Relaxed structures from a DFT study of P on Ga's site in GaAlSb2 (P-4m2)

They can include metastable forms and reference structures, such as a clean host or a free molecule. Learned potentials proposed many of the starting structures, and made any amorphous part.

A periodic cell (Al12Ga11PSb24, charge +2), relaxed in r2SCAN+rVV10:
48
Lattice="-4.3383 -8.6766 -6.1288 4.3383 -8.6766 6.1288 -8.6766 4.3383 6.1288" pbc="T T T"
Al -6.548 -6.555 -3.066
Sb -6.521 -4.357 -1.566
Sb -2.213 -4.379 -1.567
Sb -2.184 -12.983 -1.539
Sb -6.512 -8.677 -1.5
Sb -2.184 -8.688 -1.478
Ga -4.341 -12.998 -0.002
Ga -4.36 -8.696 0.045
Ga -8.666 -4.36 0.037
Ga -4.368 -4.368 -0.011
Sb -0.008 -15.212 1.477
Sb 0.011 -10.848 1.547
Sb -8.658 -6.525 1.524
Sb -4.332 -6.513 1.523
Sb 0.012 -6.503 1.543
Sb -8.652 -2.169 1.501
Sb -4.354 -2.204 1.511
Sb -0.014 -2.145 1.487
Sb -4.347 -10.874 1.558
Al -6.551 -10.804 3.064
Al -2.167 -10.841 3.076
Al -10.81 -6.458 3.06
Al -6.492 -6.492 3.063
Al -2.166 -6.496 3.062
Al -10.806 -2.243 3.051
Al -6.509 -2.183 3.068
Al -2.214 -2.124 3.063
Sb -6.527 -13.007 4.617
Sb -6.465 -8.657 4.593
Sb -2.124 -8.666 4.591
Sb 2.176 -8.666 4.635
Sb -6.509 -4.339 4.601
Sb -2.135 -4.318 4.569
Sb -6.509 -0.013 4.591
Ga -4.302 -8.674 6.123
Ga -8.65 -8.645 6.066
Ga -8.659 -4.338 6.139
Ga -4.324 -4.323 6.085
Ga -8.695 -0.027 6.07
Ga -4.355 0.003 6.125
Ga -0.018 -8.672 6.213
Sb -4.331 -6.488 7.609
Sb -4.337 -2.174 7.619
Sb -0.028 -6.469 7.667
Al -6.463 -6.536 9.192
Al -2.219 -6.534 9.195
Al -6.464 -2.127 9.19
P -4.339 -4.337 12.246

A periodic cell (Al12Ga11PSb24), relaxed in r2SCAN+rVV10 with forces of up to 0.12 eV/Å left:
48
Lattice="-4.3383 -8.6766 -6.1288 4.3383 -8.6766 6.1288 -8.6766 4.3383 6.1288" pbc="T T T"
P -4.308 -8.662 -6.085
Al -2.196 -10.839 -3.071
Al -6.522 -6.476 -3.056
Al -2.2 -6.464 -3.066
Sb -2.158 -8.652 -1.554
Sb -2.175 -12.992 -1.504
Sb -6.492 -8.661 -1.543
Sb -6.526 -4.323 -1.505
Sb -2.169 -4.32 -1.499
Ga -4.352 -12.993 0.012
Ga -0.002 -12.944 -0.001
Ga -8.666 -8.667 -0.015
Ga -4.317 -8.662 -0.016
Ga -8.689 -4.33 0.033
Ga -4.345 -4.325 0.011
Sb -0.034 -15.066 1.518
Sb -4.338 -10.82 1.523
Sb 0.023 -10.803 1.546
Sb -8.688 -6.516 1.528
Sb -4.336 -6.501 1.517
Sb 0.021 -6.526 1.547
Sb -0.033 -2.257 1.514
Sb -4.346 -2.163 1.53
Sb -8.697 -2.149 1.533
Al -6.511 -10.824 3.059
Al -2.166 -10.842 3.069
Al -6.507 -6.503 3.061
Al -2.167 -6.497 3.068
Al -6.519 -2.171 3.067
Al -2.183 -2.172 3.075
Sb -6.481 -13.011 4.567
Sb -6.509 -8.665 4.603
Sb -2.145 -8.671 4.6
Sb 2.198 -8.658 4.631
Sb -6.5 -4.337 4.601
Sb -2.179 -4.334 4.612
Sb -6.509 -0.007 4.604
Ga -4.327 -8.678 6.113
Ga -8.666 -4.323 6.131
Ga -4.339 -4.339 6.144
Ga -8.672 -0.043 6.128
Ga 0.018 -8.661 6.16
Sb -4.343 -6.519 7.644
Sb -4.333 -2.154 7.641
Sb -0.014 -6.483 7.663
Al -6.477 -6.499 9.218
Al -2.188 -6.519 9.196
Al -6.475 -2.142 9.217

A periodic cell (Al12Ga11PSb24, charge -2), relaxed in r2SCAN+rVV10 with forces of up to 0.11 eV/Å left:
48
Lattice="-4.3383 -8.6766 -6.1288 4.3383 -8.6766 6.1288 -8.6766 4.3383 6.1288" pbc="T T T"
Al -2.269 -10.831 -3.159
Al -6.509 -6.531 -3.147
Al -2.208 -6.48 -3.11
Sb -2.215 -13.005 -1.581
Sb -6.526 -8.699 -1.582
Sb -2.197 -8.67 -1.599
Sb -6.404 -4.364 -1.595
Sb -2.129 -4.331 -1.54
Ga -0.079 -12.938 -0.051
Ga -8.547 -4.332 -0.055
Ga -4.345 -8.681 -0.045
Ga -0.048 -8.678 -0.015
Ga -0.016 -4.421 0.014
Ga -4.274 -4.343 -0.019
P -12.17 -4.315 0.573
Sb 0.017 -15.025 1.485
Sb -4.381 -10.843 1.498
Sb -0.004 -10.815 1.503
Sb -0.014 -6.563 1.532
Sb -8.719 -6.497 1.481
Sb -4.37 -6.517 1.494
Sb -0.094 -2.326 1.509
Sb -8.706 -2.177 1.492
Sb -4.382 -2.155 1.474
Al -6.554 -10.815 3.048
Al -2.189 -10.846 3.028
Al -6.55 -6.488 3.035
Al -6.535 -2.155 3.033
Al -2.231 -2.224 3.038
Al -2.207 -6.523 3.052
Al 2.106 -10.735 3.169
Al 2.113 -6.634 3.175
Sb -6.364 -12.971 4.579
Sb -2.206 -8.689 4.596
Sb -6.552 -8.647 4.587
Sb -2.229 -4.36 4.615
Sb -6.535 -4.32 4.582
Sb -6.531 -0.002 4.599
Sb 2.408 -8.691 4.826
Ga 0.059 -8.675 6.009
Ga -4.382 -8.668 6.13
Ga -0.022 -4.352 6.114
Ga -4.348 -0.009 6.112
Ga -4.376 -4.349 6.166
Sb -0.057 -6.534 7.63
Sb -4.425 -6.522 7.686
Sb -4.414 -2.158 7.672
Al -2.223 -6.49 9.203

A periodic cell (Al12Ga11PSb24, charge -1, atomic moments summing to 0.4 μB), relaxed in r2SCAN+rVV10 with forces of up to 0.13 eV/Å left:
48
Lattice="-4.3383 -8.6766 -6.1288 4.3383 -8.6766 6.1288 -8.6766 4.3383 6.1288" pbc="T T T"
Al -2.24 -10.855 -3.129
Al -6.538 -6.546 -3.123
Al -2.218 -6.507 -3.119
Sb -2.212 -13.022 -1.574
Sb -2.222 -8.69 -1.571
Sb -6.423 -4.359 -1.6
Sb -2.151 -4.332 -1.583
Sb -6.528 -8.696 -1.55
Ga -0.049 -12.935 -0.067
Ga -8.578 -4.334 -0.067
Ga -4.363 -8.695 0
Ga -0.054 -8.677 -0.026
Ga -4.285 -4.341 -0.031
P -11.899 -4.321 0.834
Sb -0.018 -15.082 1.455
Sb -4.405 -10.871 1.533
Sb -0.026 -10.819 1.504
Sb -8.708 -6.497 1.482
Sb -4.372 -6.508 1.494
Sb -0.035 -6.539 1.512
Sb -0.048 -2.274 1.458
Sb -8.699 -2.173 1.486
Sb -4.372 -2.158 1.466
Al -2.201 -10.84 3.034
Al -6.544 -6.487 3.033
Al -2.211 -6.513 3.043
Al -6.527 -2.172 3.021
Al -2.212 -2.175 3.019
Al -6.595 -10.813 3.078
Al 2.102 -10.733 3.132
Al 2.095 -6.615 3.132
Sb -6.47 -12.995 4.636
Sb -2.19 -8.678 4.586
Sb -6.521 -8.64 4.591
Sb -6.54 -4.326 4.579
Sb -2.202 -4.338 4.579
Sb -6.523 -0.022 4.583
Sb 2.369 -8.669 4.77
Ga 0.053 -8.671 6.025
Ga -4.348 -8.661 6.131
Ga -0.025 -4.351 6.114
Ga -4.362 -4.333 6.127
Ga -8.697 -0.082 6.085
Ga -4.36 -0.008 6.12
Sb -0.073 -6.523 7.641
Sb -4.418 -6.498 7.661
Sb -4.419 -2.165 7.66
Al -2.249 -6.516 9.208

A periodic cell (Al12Ga11PSb24, charge +1, atomic moments summing to 0.5 μB), relaxed in r2SCAN+rVV10:
48
Lattice="-4.3383 -8.6766 -6.1288 4.3383 -8.6766 6.1288 -8.6766 4.3383 6.1288" pbc="T T T"
P -4.332 -8.676 -6.118
Al -6.533 -6.523 -3.065
Sb -2.181 -12.997 -1.528
Sb -6.502 -8.676 -1.524
Sb -2.175 -8.681 -1.517
Sb -2.192 -4.358 -1.543
Sb -6.523 -4.346 -1.541
Ga -4.344 -13 0.002
Ga -4.341 -8.683 0.015
Ga -4.355 -4.353 -0.006
Ga -8.674 -4.347 0.032
Sb -0.018 -15.139 1.497
Sb -4.342 -10.853 1.539
Sb 0.015 -10.835 1.537
Sb -8.671 -6.522 1.523
Sb -4.334 -6.51 1.519
Sb 0.015 -6.522 1.539
Sb -8.671 -2.161 1.513
Sb -4.347 -2.19 1.517
Sb -0.018 -2.215 1.493
Al -6.532 -10.821 3.06
Al -2.165 -10.846 3.069
Al -10.841 -6.487 3.054
Al -6.499 -6.5 3.061
Al -2.166 -6.5 3.062
Al -10.838 -2.197 3.052
Al -6.51 -2.182 3.064
Al -2.192 -2.152 3.063
Sb -6.507 -13.016 4.595
Sb -6.489 -8.666 4.594
Sb -2.136 -8.672 4.593
Sb 2.177 -8.672 4.622
Sb -6.503 -4.341 4.599
Sb -2.154 -4.329 4.587
Sb -6.507 -0.016 4.596
Ga -4.316 -8.678 6.114
Ga -8.667 -8.636 6.09
Ga -8.664 -4.338 6.129
Ga -4.329 -4.333 6.11
Ga -8.685 -0.046 6.088
Ga -4.341 0.004 6.118
Ga -0.004 -8.673 6.183
Sb -4.335 -6.506 7.623
Sb -4.335 -2.168 7.627
Sb -0.022 -6.481 7.662
Al -6.473 -6.526 9.195
Al -2.204 -6.531 9.196
Al -6.473 -2.144 9.197

A periodic cell (Al12Ga11PSb24, charge -1, atomic moments summing to 0.5 μB), relaxed in r2SCAN+rVV10 with forces of up to 0.16 eV/Å left:
48
Lattice="-4.3383 -8.6766 -6.1288 4.3383 -8.6766 6.1288 -8.6766 4.3383 6.1288" pbc="T T T"
Al -2.324 -6.512 -3.163
Al -6.369 -6.44 -3.122
Sb -2.165 -12.951 -1.568
Sb -2.17 -8.653 -1.568
Sb -6.492 -8.607 -1.545
Sb -2.19 -4.411 -1.545
Sb -6.484 -4.305 -1.537
Ga -4.31 -13.004 0.008
Ga -0.003 -8.79 -0.002
Ga -4.32 -8.68 -0.009
Ga -8.658 -8.627 0
Ga -0.032 -4.505 0.001
Ga -4.334 -4.349 -0.008
Ga -8.652 -4.25 -0.016
Ga -0.014 -13.125 0.063
Sb -0.039 -15.45 1.308
Sb -0.089 -2.278 1.427
Sb 0.077 -10.93 1.54
Sb -4.299 -10.831 1.535
Sb -4.321 -6.509 1.531
Sb -8.649 -6.442 1.502
Sb -4.388 -2.184 1.541
Sb 0.038 -6.645 1.555
Sb -8.71 -2.119 1.563
Al -10.862 -6.448 2.981
Al -6.454 -10.815 3.11
Al -2.104 -10.813 3.065
Al -6.494 -6.474 3.079
Al -2.147 -6.487 3.076
Al -6.545 -2.105 3.098
Al -2.214 -2.103 3.059
Sb -6.518 -8.631 4.626
Sb -2.178 -8.647 4.623
Sb 2.036 -8.635 4.631
Sb -6.505 -4.296 4.605
Sb -2.136 -4.29 4.586
Sb -6.51 0.064 4.626
Sb -6.593 -12.909 4.743
P -8.94 3.003 5.175
Ga -4.323 -4.295 6.116
Ga -4.35 -8.631 6.161
Ga -0.079 -8.639 6.25
Sb -4.269 -2.129 7.647
Sb 0.026 -6.457 7.723
Sb -4.282 -6.439 7.664
Al -6.431 -2.12 9.195
Al -6.419 -6.51 9.288
Al -2.15 -6.365 9.281

A periodic cell (Al12Ga11PSb24, charge -2), relaxed in r2SCAN+rVV10 with forces of up to 0.18 eV/Å left:
48
Lattice="-4.3383 -8.6766 -6.1288 4.3383 -8.6766 6.1288 -8.6766 4.3383 6.1288" pbc="T T T"
Al -2.368 -10.873 -3.215
Al -6.655 -6.61 -3.085
Sb -2.256 -13.034 -1.63
Sb -6.559 -8.784 -1.569
Sb -2.247 -8.704 -1.647
Sb -2.134 -4.462 -1.627
Sb -6.449 -4.402 -1.603
Ga -4.371 -8.693 -0.054
Ga -0.089 -8.733 -0.081
Ga -4.273 -4.38 -0.076
Ga -8.557 -4.274 -0.024
Ga -0.117 -4.435 0.105
P -11.662 -3.849 1.011
Sb -0.086 -2.094 1.248
Sb -0.18 -14.99 1.482
Sb -4.388 -10.871 1.494
Sb -0.022 -10.848 1.498
Sb -0.045 -6.642 1.488
Sb -8.725 -6.47 1.51
Sb -4.377 -6.534 1.485
Sb -4.308 -2.213 1.471
Sb -8.551 -2.106 1.516
Al -10.86 -2.238 2.801
Al -2.204 -10.881 3.024
Al -2.201 -6.565 3.035
Al -6.543 -6.47 3.038
Al -2.096 -2.283 2.959
Al -6.551 -10.781 3.07
Al 2.085 -6.661 3.112
Al -6.417 -2.116 3.066
Al 2.099 -10.812 3.168
Sb -2.161 -8.717 4.583
Sb -6.489 -8.621 4.608
Sb -2.21 -4.391 4.589
Sb -6.528 -4.31 4.581
Sb -6.486 -12.874 4.724
Sb -6.586 -0.015 4.674
Sb 2.398 -8.699 4.766
Ga -8.746 -8.577 6.004
Ga 0.076 -8.7 6.058
Ga -4.293 -8.628 6.149
Ga -0.034 -4.393 6.122
Ga -4.363 -4.335 6.15
Ga -4.375 0.014 6.132
Sb -4.42 -6.486 7.702
Sb -0.162 -6.547 7.68
Sb -4.4 -2.153 7.674
Al -2.302 -6.479 9.332

A periodic cell (Al12Ga11PSb24, charge -2, atomic moments summing to 0.9 μB), relaxed in r2SCAN+rVV10 with forces of up to 0.11 eV/Å left:
48
Lattice="-4.3383 -8.6766 -6.1288 4.3383 -8.6766 6.1288 -8.6766 4.3383 6.1288" pbc="T T T"
Al -2.267 -10.887 -3.112
Al -6.652 -6.515 -3.066
Sb -2.211 -13.065 -1.599
Sb -6.531 -8.704 -1.56
Sb -2.125 -4.459 -1.618
Sb -2.173 -8.744 -1.515
Sb -6.525 -4.345 -1.548
Ga -4.292 -4.369 -0.083
Ga -8.728 -4.303 -0.084
Ga -4.355 -8.697 -0.016
Ga -0.027 -8.671 0.024
Ga -0.019 -4.35 -0.021
P -11.974 -3.994 1.19
Sb -0.037 -2.114 1.413
Sb -4.386 -10.873 1.504
Sb 0.008 -10.842 1.509
Sb -8.733 -6.478 1.486
Sb -4.365 -6.511 1.487
Sb 0.008 -6.51 1.511
Sb -8.675 -2.155 1.481
Sb -4.351 -2.196 1.451
Sb -0.131 -14.839 1.618
Al -10.896 -2.351 2.929
Al -2.192 -10.868 3.019
Al -6.55 -6.487 3.016
Al -2.183 -6.526 3.025
Al -6.505 -2.164 3.017
Al -2.173 -2.188 2.997
Al -6.547 -10.906 3.068
Al 2.146 -10.835 3.132
Al 2.142 -6.673 3.123
Sb -6.488 -8.673 4.532
Sb -2.158 -8.698 4.562
Sb -6.54 -4.329 4.577
Sb -2.19 -4.347 4.563
Sb -6.526 0.008 4.553
Sb -6.671 -13.002 4.693
Sb 2.423 -8.745 4.751
Ga 0.1 -8.716 5.995
Ga -8.696 -8.559 5.984
Ga -4.327 -8.657 6.109
Ga -0.013 -4.37 6.107
Ga -4.355 -4.334 6.115
Ga -4.374 0.008 6.112
Sb -0.087 -6.568 7.589
Sb -4.391 -6.506 7.64
Sb -4.382 -2.163 7.644
Al -2.213 -6.45 9.19

A periodic cell (Al12Ga11PSb24, charge -1, atomic moments summing to 0.4 μB), relaxed in r2SCAN+rVV10 with forces of up to 0.10 eV/Å left:
48
Lattice="-4.3383 -8.6766 -6.1288 4.3383 -8.6766 6.1288 -8.6766 4.3383 6.1288" pbc="T T T"
Al -2.22 -10.865 -3.082
Al -6.52 -6.483 -3.076
Al -2.197 -6.457 -3.069
Sb -6.505 -8.671 -1.553
Sb -2.174 -8.663 -1.582
Sb -2.208 -13.022 -1.533
Sb -6.483 -4.328 -1.522
Sb -2.172 -4.308 -1.52
Ga -0.05 -12.942 -0.022
Ga -4.322 -8.662 -0.027
Ga -0.015 -8.665 -0.005
Ga -0.023 -4.387 -0.001
Ga -8.64 -4.321 0.009
Ga -4.322 -4.323 0.017
P -12.627 -4.307 0.255
Sb -0.012 -15.027 1.531
Sb -4.341 -10.817 1.513
Sb 0.001 -10.811 1.517
Sb -8.706 -6.502 1.516
Sb -4.346 -6.503 1.518
Sb 0.005 -6.528 1.527
Sb -0.05 -2.301 1.541
Sb -8.703 -2.149 1.522
Sb -4.358 -2.144 1.513
Al -6.519 -10.807 3.038
Al -2.167 -10.836 3.062
Al 2.14 -10.782 3.114
Al 2.151 -6.565 3.121
Al -6.526 -6.492 3.056
Al -2.171 -6.5 3.066
Al -2.202 -2.195 3.072
Al -6.524 -2.149 3.057
Sb -6.401 -12.984 4.536
Sb -6.534 -8.656 4.599
Sb -2.16 -8.67 4.605
Sb -6.517 -4.321 4.592
Sb -2.207 -4.343 4.629
Sb -6.524 0.01 4.605
Sb 2.314 -8.678 4.717
Ga -4.348 -8.667 6.115
Ga 0.058 -8.662 6.087
Ga -0.023 -4.328 6.145
Ga -4.339 0.008 6.117
Ga -4.364 -4.34 6.164
Sb -0.023 -6.51 7.649
Sb -4.388 -6.519 7.667
Sb -4.372 -2.15 7.659
Al -2.198 -6.503 9.185

A periodic cell (Al12Ga11PSb24), relaxed in r2SCAN+rVV10:
48
Lattice="-4.3383 -8.6766 -6.1288 4.3383 -8.6766 6.1288 -8.6766 4.3383 6.1288" pbc="T T T"
Al -2.193 -10.871 -3.068
Al -6.578 -6.567 -3.1
Al -2.188 -6.517 -3.084
Sb -2.212 -13.057 -1.56
Sb -6.433 -4.354 -1.618
Sb -2.177 -4.31 -1.597
Sb -6.552 -8.684 -1.509
Sb -2.228 -8.696 -1.533
Ga -8.587 -4.342 -0.077
Ga -4.38 -8.689 0.021
Ga -0.044 -8.678 -0.026
Ga -4.309 -4.336 -0.032
P -11.787 -4.355 0.901
Sb -0.018 -15.193 1.493
Sb -4.409 -10.876 1.535
Sb -0.029 -10.863 1.495
Sb -8.707 -6.495 1.489
Sb -4.375 -6.496 1.495
Sb -0.037 -6.495 1.5
Sb -8.697 -2.175 1.476
Sb -0.018 -2.199 1.503
Sb -4.383 -2.145 1.453
Al -2.204 -10.831 3.025
Al -6.542 -6.488 3.036
Al -2.21 -6.5 3.03
Al -6.53 -2.179 3.017
Al -2.245 -2.12 3.027
Al -6.604 -10.811 3.072
Al 2.108 -10.724 3.099
Al 2.09 -6.626 3.117
Sb -2.183 -4.317 4.546
Sb -6.501 -13.008 4.63
Sb -2.189 -8.666 4.567
Sb -6.505 -8.649 4.585
Sb -6.539 -4.327 4.576
Sb -6.518 -0.021 4.568
Sb 2.355 -8.674 4.757
Ga -8.706 -8.675 6.047
Ga 0.04 -8.661 6.013
Ga -8.702 -0.02 6.042
Ga -4.336 -8.657 6.126
Ga -4.351 -4.315 6.095
Ga -0.032 -4.345 6.112
Ga -4.385 -0.01 6.143
Sb -4.405 -6.478 7.635
Sb -0.077 -6.518 7.628
Sb -4.424 -2.177 7.657
Al -2.25 -6.528 9.187

A periodic cell (Al12Ga11PSb24, charge -1, atomic moments summing to 0.5 μB), relaxed in r2SCAN+rVV10 with forces of up to 0.15 eV/Å left:
48
Lattice="-4.3383 -8.6766 -6.1288 4.3383 -8.6766 6.1288 -8.6766 4.3383 6.1288" pbc="T T T"
Al -2.28 -10.891 -3.14
Al -6.576 -6.568 -3.111
Sb -2.23 -13.053 -1.588
Sb -2.241 -8.728 -1.569
Sb -6.423 -4.371 -1.61
Sb -2.141 -4.4 -1.61
Sb -6.54 -8.719 -1.549
Ga -8.567 -4.318 -0.069
Ga -4.273 -4.349 -0.051
Ga -4.38 -8.692 0.003
Ga -0.066 -8.697 -0.038
Ga -0.04 -4.415 -0.014
P -11.803 -4.142 0.936
Sb -0.049 -2.175 1.376
Sb -0.06 -15.034 1.462
Sb -4.406 -10.873 1.531
Sb -0.028 -10.835 1.507
Sb -0.036 -6.564 1.502
Sb -8.721 -6.484 1.489
Sb -4.372 -6.505 1.492
Sb -8.658 -2.159 1.484
Sb -4.351 -2.175 1.467
Al -10.883 -2.247 2.946
Al -2.206 -10.847 3.033
Al -6.546 -6.469 3.025
Al -2.205 -6.523 3.037
Al -6.498 -2.161 3.029
Al -2.173 -2.191 2.999
Al -6.591 -10.797 3.08
Al 2.102 -10.78 3.143
Al 2.094 -6.655 3.124
Sb -2.177 -8.683 4.583
Sb -6.499 -8.621 4.585
Sb -6.54 -4.319 4.582
Sb -2.198 -4.346 4.572
Sb -6.537 -0.023 4.603
Sb -6.495 -12.95 4.68
Sb 2.374 -8.701 4.773
Ga 0.055 -8.678 6.041
Ga -8.721 -8.573 6.019
Ga -4.327 -8.648 6.136
Ga -0.033 -4.361 6.121
Ga -4.359 -4.327 6.123
Ga -4.369 0.003 6.126
Sb -4.419 -6.487 7.667
Sb -0.104 -6.526 7.658
Sb -4.415 -2.162 7.661
Al -2.275 -6.503 9.25

A periodic cell (Al24Ga23PSb48, charge -1, atomic moments summing to 0.5 μB), relaxed in r2SCAN+rVV10:
96
Lattice="8.6766 0 -12.2576 4.3383 13.0149 -6.1288 8.6766 4.3383 12.2576" pbc="T T T"
Sb 10.846 8.705 -13.793
Sb 10.834 13.011 -13.769
Sb 15.181 13.016 -13.785
Ga 13.03 8.68 -12.285
Ga 13.018 13.012 -12.265
Ga 8.676 8.681 -12.241
Sb 8.668 2.252 -10.706
Sb 8.674 6.476 -10.745
Sb 13.015 6.521 -10.746
Sb 13.014 10.843 -10.745
Sb 8.649 10.856 -10.694
Sb 17.362 15.195 -10.72
Al 10.848 2.157 -9.21
Al 10.846 6.488 -9.202
Al 10.851 10.835 -9.202
Al 15.185 10.842 -9.2
Sb 6.512 4.307 -7.682
Sb 10.875 4.332 -7.656
Sb 6.523 8.664 -7.665
Sb 10.844 8.666 -7.661
Sb 10.929 13.015 -7.681
Sb 15.21 13.018 -7.663
Sb 15.182 8.68 -7.649
Sb 6.567 13.045 -7.629
Ga 8.69 4.332 -6.164
Ga 8.773 13.024 -6.174
Ga 4.346 4.321 -6.119
Ga 13.013 4.345 -6.112
Ga 8.684 8.681 -6.128
Ga 13.011 8.666 -6.125
Ga 13.06 13.019 -6.132
Ga 17.377 13.02 -6.138
P 5.427 13.019 -5.296
Sb 4.309 2.158 -4.571
Sb 8.668 2.178 -4.624
Sb 4.334 6.528 -4.618
Sb 8.669 6.503 -4.625
Sb 13.02 6.515 -4.589
Sb 4.313 10.765 -4.554
Sb 8.676 10.868 -4.625
Sb 13.015 10.854 -4.611
Sb 17.344 10.858 -4.608
Sb 13.014 15.195 -4.604
Sb 17.326 15.217 -4.644
Al 6.509 2.169 -3.077
Al 10.839 2.173 -3.082
Al 6.505 6.512 -3.079
Al 10.836 6.499 -3.08
Al 6.507 10.848 -3.075
Al 10.84 10.842 -3.072
Al 15.174 10.85 -3.062
Al 19.519 10.868 -3.079
Al 15.185 15.182 -3.07
Al 19.463 15.202 -3.076
Al 15.15 6.372 -2.998
Sb 15.155 8.65 -1.573
Sb 6.507 4.344 -1.535
Sb 10.846 4.338 -1.537
Sb 2.186 4.359 -1.536
Sb 6.533 8.674 -1.528
Sb 10.847 8.674 -1.528
Sb 10.838 13.015 -1.522
Sb 15.175 13.023 -1.511
Sb 15.428 4.343 -1.332
Ga 13.098 4.333 -0.126
Ga 17.329 8.693 -0.083
Ga 4.349 4.336 0.003
Ga 8.685 4.339 -0.014
Ga 8.682 8.658 0.002
Ga 13.02 8.669 -0.002
Ga 8.665 13.025 0.007
Ga 13.002 13.027 0.014
Ga 17.338 17.345 0.019
Sb 4.346 2.165 1.511
Sb 8.674 6.5 1.536
Sb 12.988 6.475 1.485
Sb 8.676 10.841 1.514
Sb 13.004 10.845 1.522
Sb 12.969 15.197 1.548
Al 15.136 6.468 3.037
Al 15.181 10.821 3.049
Al 6.506 2.174 3.066
Al 6.503 6.504 3.067
Al 10.848 6.502 3.063
Al 10.834 10.842 3.065
Al 15.134 15.187 3.085
Al 10.81 15.32 3.134
Sb 6.509 4.341 4.619
Sb 10.844 4.337 4.612
Sb 10.846 8.674 4.614
Sb 10.833 13.045 4.558
Ga 8.681 4.339 6.145
Ga 8.673 8.671 6.137
Ga 13 12.996 6.063
Sb 8.628 6.512 7.669
Al 10.798 6.526 9.192

A periodic cell (Al24Ga23PSb48, charge +2), relaxed in r2SCAN+rVV10:
96
Lattice="8.6766 0 -12.2576 4.3383 13.0149 -6.1288 8.6766 4.3383 12.2576" pbc="T T T"
Sb 10.863 8.691 -13.796
Sb 10.841 13.015 -13.747
Sb 15.196 13.02 -13.735
Ga 13.016 8.683 -12.257
Ga 13.014 13.013 -12.23
Sb 8.68 2.157 -10.757
Sb 8.686 6.486 -10.738
Sb 13.019 6.511 -10.744
Sb 8.668 10.847 -10.713
Sb 13.009 10.841 -10.727
Sb 17.363 15.208 -10.711
Al 10.889 2.127 -9.186
Al 10.857 6.499 -9.2
Al 10.845 10.828 -9.182
Al 15.179 10.839 -9.191
Al 15.186 15.176 -9.184
Sb 6.523 4.319 -7.663
Sb 10.825 4.323 -7.672
Sb 6.528 8.651 -7.659
Sb 15.18 8.673 -7.653
Sb 10.816 13.01 -7.663
Sb 15.158 13.006 -7.656
Sb 10.858 8.657 -7.642
Sb 6.491 13.015 -7.632
Ga 13.014 4.322 -6.153
Ga 8.678 4.325 -6.124
Ga 8.693 8.658 -6.128
Ga 13.029 8.664 -6.112
Ga 8.692 13.014 -6.071
Ga 12.989 13.011 -6.128
Ga 17.32 13.002 -6.134
Sb 4.33 2.156 -4.584
Sb 8.676 2.168 -4.593
Sb 4.351 6.524 -4.611
Sb 8.688 6.495 -4.607
Sb 13.022 6.472 -4.6
Sb 8.693 10.826 -4.605
Sb 13.011 10.843 -4.611
Sb 17.348 10.845 -4.61
Sb 4.343 10.863 -4.626
Sb 13.012 15.182 -4.615
Sb 17.333 15.163 -4.602
Al 6.506 2.173 -3.056
Al 6.52 6.509 -3.071
Al 10.856 6.506 -3.063
Al 15.218 6.54 -3.078
Al 10.86 10.845 -3.056
Al 6.552 10.889 -3.052
Al 15.18 10.861 -3.078
Al 19.521 10.866 -3.087
Al 10.862 15.181 -3.06
Al 15.165 15.182 -3.059
Al 19.48 15.223 -3.059
Sb 6.528 4.344 -1.527
Sb 10.872 4.337 -1.53
Sb 15.194 4.338 -1.5
Sb 2.195 4.363 -1.534
Sb 6.484 8.687 -1.548
Sb 10.839 8.675 -1.529
Sb 15.158 8.691 -1.536
Sb 10.847 13.014 -1.523
Sb 15.182 13.014 -1.526
Ga 17.352 8.694 -0.073
Ga 8.697 4.343 0.005
P 17.348 4.339 -0.003
Ga 4.362 4.351 -0.006
Ga 8.665 8.694 -0.022
Ga 12.997 8.683 -0.003
Ga 8.709 13.022 0.033
Ga 13.014 12.999 -0.011
Ga 17.349 13.014 -0.011
Ga 12.994 4.337 0.066
Sb 4.356 2.186 1.522
Sb 8.663 6.522 1.503
Sb 12.99 6.524 1.53
Sb 8.668 10.842 1.523
Sb 13.008 10.844 1.519
Sb 13.012 15.18 1.493
Al 15.179 10.824 3.046
Al 6.508 6.513 3.056
Al 10.816 6.514 3.064
Al 15.141 6.468 3.069
Al 10.84 10.829 3.053
Al 10.883 15.146 3.06
Al 15.144 15.139 3.055
Sb 6.505 4.341 4.59
Sb 10.836 4.341 4.595
Sb 10.843 8.675 4.605
Sb 10.813 12.996 4.599
Ga 8.668 4.337 6.107
Ga 12.987 4.334 6.137
Ga 8.672 8.692 6.113
Ga 13.007 8.669 6.123
Ga 13.009 12.997 6.059
Sb 8.675 6.51 7.62
Al 10.806 6.55 9.185
